Simulation summary

Compound & Symmetry & Theory & Formation energy [eV/atom] \\
\hline
orthorhombic IrNi2CuAl4 & Pmm2, no. 25 & DFT (r2SCAN) & -0.66 \\